monoclinic MoMnCuO5 (C2/c, monoclinic) was studied in r2SCAN+U, where its formation enthalpy equals -1.6 eV per atom.